Computed values

Calculations on a surface Zn atom (bonded to 3 O, and to N of the adsorbate; 0.1 Å above the adsorbate-free surface's top heavy atom) beside the adsorbed product of the step SiH3* → SiH2* + H* (earlier: SiH3(NiPr2) dissociates at its bond to NiPr2) on bare w-ZnO(10-10) (coverage 0.75 per nm²) with r²SCAN on r²SCAN+rVV10 geometries (remark: the product may have lower forms) yield a ground-state Bader charge of Zn of 1.24 e and a Bader charge on Zn in the core-hole state, including the charge of the hole of 1.79 e.